- (111) face of platinum with one silicon atom incorporated substitutionally in its first atomic layer: rev-vdW-DF2 z(Si) − z(top atoms of clean surface) -0.28 Å, off-site displacement of Si 0.28 Å, nearest Si–Pt separation 2.54 Å, net Bader charge of Si 0.90 e, maximal displacement magnitude among host atoms 0.05 Å
- Si in place of one Cu atom 3.5 Å below the Al-terminated θ-CuAl2(001) surface: rev-vdW-DF2 (remark: run without spin, though it may be magnetic) z(Si) − z(top atoms of clean surface) -3.46 Å, off-site displacement of Si 0.01 Å, nearest Si–Cu separation 2.37 Å, nearest Si–Al separation 2.66 Å, net Bader charge of Si -1.78 e, maximal displacement magnitude among host atoms 0.11 Å